Computed values

4H-silicon carbide, O interstitial defect adjacent to Ti replacing Si, 4H, k site of the Si sublattice, charge state -1 with S = 1/2, near-Cs symmetry by PBEsol on HSE06 geometries (remark: this charge is never the stable one; sensitive to the k-mesh) => summed spin population Σρ(C) 0.24 electrons, summed spin population Σρ(O) 0.01 electrons, summed spin population Σρ(Si) 0.45 electrons, summed spin population Σρ(Ti) 0.31 electrons